F on O's site in amorphous In-Ga-Zn oxide (In:Ga:Zn = 2:2:1), at an O site originally bonded to In at 2.05 Å, In at 2.13 Å, In at 2.16 Å by DD-PBE0 (remark: a learned potential made the glass; not checked against measurements; one site in one model; includes a lasting rearrangement of the glass) => E_CBM - E(1+/1−) 0.14 eV
low-density amorphous InGaZnO₄ (5.24 g/cm³), O atom (bonded to 2 Ga and 1 Zn; 2.69 Å from the defect) at an O vacancy with one H 3.1 Å away (charge -1; as H on metal; the missing O was bonded to 1 In, 2 Ga and 1 Zn; the metals nearest to the vacant site are Zn at 1.6 Å, In at 2.0 Å, Ga at 2.3 Å, In at 3.2 Å and Ga at 3.4 Å) by r2SCAN (remark: not checked against measurements; a learned potential made the glass; it may ionize in a larger cell; metals trap two of the electrons, and in HSE06 such forms are almost never as stable as charge +1; without the cell's charged background, about 0.2 eV higher per unit of positive charge; with the core hole its sign may differ) => O 1s binding energy shift without final-state effects, relative to the O average in the defect-free film -0.10 eV, initial-state O 1s core-level binding energy shift relative to the same atom in the defect-free structure -0.02 eV
hydroxylated hexagonal La2O3(0001), with 10.0 OH per nm², surface O atom (bonded to 5 La; 3.4 Å below the adsorbate-free surface's top heavy atom) beside the adsorbed product of the step O-H* + O-AlMe2* → (O)2AlMe* + CH4 (earlier: AlMe3 monomer binds at O-H and loses Me as CH4), coverage 0.83 per nm² by HSE06 ΔSCF on r2SCAN+rVV10 geometries (remark: its lab check passed, but had no case like this; one of several forms of this termination; the surface is metastable, as it has a lower form; the product may have lower forms; a little less sure, as it converged slowly) => O 1s core ionization energy (relative to the vacuum level of the surface with no adsorbate, calibrated using one experimental peak) 531.53 eV
ordered Hf₀.₅Zr₀.₅O₂ (Pc), aluminum–nitrogen complex (Al_Hf–N_O), polar orthorhombic phase, Hf and Zr in alternate (001) planes, charge +1, spin 1/2, on the O site with 2 Hf and 1 Zr at a mean 2.11 Å, about C1 symmetry, nucleus: Zr with 6 O at 2.03 to 2.22 Å and 1 N at 2.36 Å, 2.36 Å from the atom with the most spin by PBEsol on HSE06 geometries (remark: the isotropic part is numerically unsure by about 3 MHz; the isotropic part lacks core polarization) => ⁹¹Zr isotropic hyperfine coupling constant 7.61 MHz
HfO2 (Pca21), interstitial O next to interstitial O, charge -1, spin 1/2, about C1 symmetry, nucleus: Hf with 8 O at 2.03 to 2.29 Å, 4.29 Å from the atom with the most spin by HSE06 (remark: this charge is never the stable one; the electron may be partly the host's own; the isotropic part lacks core polarization) => Hf-177 isotropic HFCC 8.71 MHz, ¹⁷⁷Hf anisotropic hyperfine parameter b (A∥ = a + 2b) 3.86 MHz
gallium phosphide, substitutional niobium on the gallium site (Nb_Ga), charge +1, spin 1/2, about D2d symmetry, nucleus: P with 4 Ga at 2.35 to 2.36 Å, 5.96 Å from the atom with the most spin, mean of 8 alike by r2SCAN on HSE06 geometries (remark: the isotropic part lacks core polarization) => ³¹P isotropic hyperfine interaction a_iso 7.33 MHz, ³¹P anisotropic hyperfine coupling constant b (A∥ = a + 2b) 1.10 MHz
otherwise H-saturated Si(001)(2×1) containing SB steps without rebonding, reaction Ge2H6(g) → GeH3* + GeH3* (dissociative adsorption) at two neighbouring atoms of a step's edge (bare Si and bare Si), 4.73 nm² surface cell by HSE06-D3(BJ)//r2SCAN+rVV10 (remark: not checked against measurements) => ΔE_ads before reaction (negative if bound) -0.61 eV, ΔE_rxn from the separated reactants to the product -2.74 eV
indium phosphide, beryllium–vacancy complex (Be_In–Vac_P), charge +2, atom: Be with 3 P at 2.14 Å, part of the defect by r2SCAN => QTAIM atomic charge of Be in the ground state 1.57 e
elementary step *CH₃CH₂I → *CH₃CHI + *H on Ir(111) in the presence of 1.9 adsorbed MeCp per nm², surface cell area 1.61 nm² by r2SCAN+rVV10//rev-vdW-DF2 (remark: the same calculation in rev-vdW-DF2 missed its lab check on clean surfaces' barriers; the barrier may be too high, as the path starts above the reactants' lowest state) => reaction barrier measured from the adsorbed reactant 1.00 eV, Ea,rev (from separately adsorbed products) 1.34 eV
Si₀.₅Ge₀.₅(100)-2×1 with 1 ML of Cl (one on every dimer atom), surface Si atom (bonded to Cl and 2 Ge, and to O of the adsorbate; 2.0 Å below the adsorbate-free surface's top heavy atom) beside reacted RuO4 (split into O2Ru (on Ge and Si), O (on Ge and Si) and O (on Si)), adsorption density 0.82 nm⁻² by HSE06 ΔSCF on r2SCAN+rVV10 geometries (remark: its lab check passed, but had no case like this; one random arrangement of the alloy; other products may be lower) => Si 2p3/2 core ionization energy (relative to the vacuum level of the surface with no adsorbate, calibrated using one experimental peak) 106.72 eV, Si 2p3/2 relative binding energy (substrate line set to zero) 1.28 eV
Cu (Fm-3m), in uniaxial strain normal to (100), lateral lattice held by r2SCAN (remark: past the first instability in r2SCAN) => true stress at 15% tensile strain 20.4 GPa
wurtzite GaN (P63mc), interstitial Mo, charge +3, spin 3/2, about Cs symmetry by r2SCAN on HSE06 geometries => N↑ − N↓ summed over all Ga atoms 0.19 electrons, N↑ − N↓ summed over all Mo atoms 2.06 electrons, N↑ − N↓ summed over all N atoms 0.75 electrons
purple plague (Fm-3m), vacancy-mediated yttrium diffusion, substitutional on the Al site, paired with V_Al by r2SCAN (remark: this method missed its lab check; may not be converged with the cell's size) => extrinsic diffusion activation energy (fixed vacancy concentration) 0.50 eV
the reaction NiCl2* + Si* → NiCl* + SiCl* on Ni(111) by harmonic transition-state theory on optB88-vdW//rev-vdW-DF2 (remark: the same calculation in rev-vdW-DF2 missed its lab check on barriers; the saddle is only one stage's, and another may be higher; DFT didn't follow the whole path) => log10 kb (s⁻¹ per site, unit coverages) at 300 °C 11.7
Zn_i point defect near the interface of a-Al₂O₃ on a-InGa₃Zn₂O₈, 5.8 Å into the amorphous InGa3Zn2O8 from interface 1, bonded to 3 O at charge +2, Fermi level at the VBM of amorphous InGa3Zn2O8, against hcp Zn by HSE06 (remark: one site in one model; a hybrid's energy for a metal is a doubtful reference; not checked against measurements) => defect formation energy E_f for q = +2 -5.21 eV
perovskite CaTiO₃ with 4 Ca replaced by Sr and 4 Ti by Zr in a supercell of 8 formula units, disorder modeled by one quasirandom supercell at zero stress by HSE06 on r2SCAN+rVV10 geometries (remark: not checked against measurements; the perovskite cell's tilts and polarity may come from its cation order) => ΔE vs. 0.5 CaTiO₃ (perovskite) + 0.5 SrZrO₃ (perovskite) 120.3 meV per formula unit